Calculated properties

Q: What does PBEsol give for the Ta-Pt-Cu compound Ta2PtCu3 (space group R-3m, no. 166)?
A: The theoretical energy band gap is 0.00 eV.